Calculations on the unimolecular decomposition of H₂S₂ to 2 SH in the gas phase (parent molecule: disulfane) with ωB97M-V//ωB97X-D3(BJ) (remark: not checked against measurements) yield a bond dissociation energy at 0 K of 2.72 eV. Calculations on gaseous Ru(Me-amd)2(CO)2 (name: dicarbonylbis(N,N'-dimethylacetamidinato)ruthenium) with ωB97X-D3(BJ) yield a smallest N-Ru-N angle of 62 degrees and a largest N-Ru-N angle of 152 degrees.